Within dielectric-dependent PBE0, the a-Ga0.5Si0.5O1.5N0.17/Si heterojunction (remark: a learned potential made the glass; this method failed its lab check) is found to have a computed forbidden gap width of the dielectric of 6.358 eV.

Within dielectric-dependent PBE0, amorphous Si0.6Al0.4O1.1N0.47 on GaN (remark: a learned potential made the glass) is found to have a computed forbidden gap width of the dielectric of 6.282 eV.

Within dielectric-dependent PBE0, amorphous La0.9Nb0.1O1.6 on GaN (remark: a learned potential made the glass) is found to have a computed forbidden gap width of the dielectric of 5.096 eV.

the a-Ga0.8La0.2O1.09N0.27/GaN heterojunction was studied in dielectric-dependent PBE0 (remark: a learned potential made the glass), where its computed forbidden gap width of the dielectric equals 3.984 eV.